Computed values

Formula, System, Theory, Remark, Lowest formation energy plus long-range migration barrier (charge +2) [eV]
missing oxygen atom in a low-density amorphous InGaZnO4 network of 5.24 g/cm³, "168-atom sample no. 2, Fermi level at the conduction band minimum, against ½O2", r²SCAN, a learned potential made the glass; not checked against measurements, 3.53